Computed values

Compound & Space group & experimental value & Theory & Remark & Formation enthalpy [eV per atom] \\
\hline
Mg2ZnCdS4 & I-4 & - & DFT-PBEsol & - & -1.07 \\
RbK2Br3 & P-3m1 & - & DFT-r2SCAN & - & -2.08 \\
Y2Se3 & R-3c & - & DFT-r2SCAN & - & -2.18 \\
TiNbIn & I4mm & - & PET-OMat-S (machine-learned potential) & - & -0.04 \\
NiSn2 & Fm-3m & - & DFT (LDA) & - & -0.24 \\
WNb2AlC2 & P3m1 & - & PET-OMat-S (machine-learned potential) & - & -0.34 \\
PbZn3S2Te2 & R3m & - & DFT-r2SCAN & - & -0.59 \\
La2YAlN & P4/mmm & - & DFT-r2SCAN & - & -0.94 \\
Li3AgAu2At6 & P31m & - & DFT-HSE06 & - & -0.87 \\
Sr2PtZn & R3m & - & r2SCAN+SOC & - & -0.63 \\
TaNbW8Mo2 & Cm & - & DFT (LDA) & doubtful: it includes the strain energy of another functional's geometry & -0.05 \\
Ta4AuIn3 & P4/mmm & - & optB88-vdW & - & 0.18 \\
SrLa2Al2 & Cmmm & - & DFT-HSE06 & doubtful: it includes the strain energy of another functional's geometry & -0.32 \\
Ni7Al & I4/mmm & - & DFT-HSE06 & doubtful & -0.26 \\
HfVTi2N4 & Pmmm & - & r2SCAN+D3(BJ)-ATM & doubtful: it includes the strain energy of another functional's geometry & -1.77 \\
CsNaHgO2 & I4mm & - & LAK & - & -0.99 \\
GaAl7P8 & P3m1 & - & DFT (LDA) & doubtful: it includes the strain energy of another functional's geometry & -0.60 \\
Ti2ZrC & P63/mmc & - & DFT-HSE06 & - & -0.54 \\
AlH3 & Immm & AlH3 (R-3c): formation enthalpy = -11.4 kJ/mol & DFT (LDA) & - & -0.09 \\
IrCuGaAl & Cmme & - & PET-OMat-S (machine-learned potential) & - & -0.50 \\
RbLi2TeF & P4/mmm & - & DFT-PBEsol & - & -1.45 \\
AuInSn & P2/m & - & optB86b-vdW & doubtful: it includes the strain energy of another functional's geometry & -0.09 \\
CsBiN & C2/m & - & DFT-PBEsol & - & -0.26 \\
CsNaSe & P-6m2 & - & RPA@r2SCAN & - & -1.26 \\